Calculated properties

Task: estimate the DFT-PBEsol result for Pt2Ta2S6TeSe (space group Cm).
Answer: avg. NN distance at the Ta site (5 neighbors) 2.482 Å